Calculated properties

CdZn2Co6Si3 (Cmmm) by r2SCAN meta-GGA -> shear sound speed (polycrystalline) 3.452 km/s, Debye temperature from elastic constants 509.3 K
GaIn3NAs3 (Cm) by DFT (PBEsol) -> shear sound speed (polycrystalline) 2.213 km/s, Debye temperature from elastic constants 258.6 K
Ni5Rh2Co4 (P1) by MACE-MPA-0 (machine-learned potential) -> shear sound speed (polycrystalline) 3.356 km/s, Debye temperature from elastic constants 490.6 K
Ti6SiC2 (P-6) by MACE-MPA-0 (machine-learned potential) -> shear sound speed (polycrystalline) 3.259 km/s, Debye temperature from elastic constants 467.9 K
V2MnRu3 (P4/mmm) by DFT (PBEsol) (remark: not the ground state) -> shear sound speed (polycrystalline) 3.313 km/s, Debye temperature from elastic constants 467.3 K
CoMo2Ti3 (P4/mmm) by DFT (PBEsol) -> shear sound speed (polycrystalline) 2.268 km/s, Debye temperature from elastic constants 313.9 K
W3Mg4TeO16 (C2) by PET-OMat-S+D3(BJ) (machine-learned potential) -> shear sound speed (polycrystalline) 3.413 km/s, Debye temperature from elastic constants 505.5 K
PtMo3Se2S2Te4 (Cm) by PET-MAD-S 1.6 (machine-learned potential) -> shear sound speed (polycrystalline) 2.063 km/s, Debye temperature from elastic constants 241.7 K
Fe4As3PSe4 (P1) by MACE-MPA-0 (machine-learned potential) -> shear sound speed (polycrystalline) 3.728 km/s, Debye temperature from elastic constants 492.0 K
Y5La3Ge3Se5 (Cm) by PET-OMat-S (machine-learned potential) -> shear sound speed (polycrystalline) 2.549 km/s, Debye temperature from elastic constants 281.9 K
CdHg11S12 (Pm) by Stillinger-Weber (force field) -> shear sound speed (polycrystalline) 1.848 km/s, Debye temperature from elastic constants 210.8 K
Ta3Zr5C4 (Cm) by DFT (PBEsol) -> shear sound speed (polycrystalline) 2.620 km/s, Debye temperature from elastic constants 351.1 K
MnIn (P4/mmm) by DFT (PBEsol) -> shear sound speed (polycrystalline) 2.544 km/s, Debye temperature from elastic constants 332.2 K
Mo4Rh8CoNi3 (Cm) by MACE-MPA-0 (machine-learned potential) -> shear sound speed (polycrystalline) 3.338 km/s, Debye temperature from elastic constants 464.9 K
PdAg5Pt2Mg4 (Cm) by MACE-MPA-0 (machine-learned potential) -> shear sound speed (polycrystalline) 1.897 km/s, Debye temperature from elastic constants 245.1 K
Sc4Ru3Fe (I4/mmm) by DFT (PBEsol) -> shear sound speed (polycrystalline) 2.705 km/s, Debye temperature from elastic constants 360.4 K